{"compound": "Fm-3m SrS(100) on F-43m CuI(100)", "method": "r2SCAN+rVV10 with HSE06 band edges", "valence offset (film less substrate) [eV]": -1.03, "conduction offset (film less substrate) [eV]": -0.169}